orthorhombic F3 Sc1 in #62 / DFT-r2SCAN / calculated density: 3.98 g/cm3 / energy relative to competing phases: 33 meV atom⁻¹ / energy of cohesion: 5.89 eV atom⁻¹; vs measured: density = 4 g/cm³ (ScF3(II), orthorhombic, X-ray density, metastable phase made at 100 kbar); F3 Sc1 (Pm-3m): cohesive energy = 5.86 eV per atom (heats of formation)